| compound | symmetry | system | functional | average nearest-neighbor distance [Å] | film thickness (nucleus to nucleus) [Å] | shortest nearest-neighbor distance [Å] |
|---|---|---|---|---|---|---|
| cubic RhZnSb (110) surface | F-43m | 4.3 Å thick | r2SCAN meta-GGA | 2.461 | 2.440 | 2.401 |
| monoclinic Sc2GaAlN4 (010) surface | C2/m | 6.1 Å thick | HSE06 hybrid DFT | 1.948 | 4.735 | 1.883 |
| tetragonal Ta3W2Ru (101) surface | P4/mmm | 12.1 Å thick | r2SCAN meta-GGA | 2.679 | 10.80 | 2.565 |
| cubic LiPF6 (110) surface | Fm-3m | 12.9 Å thick | HSE06 hybrid DFT | 1.650 | 12.66 | 1.569 |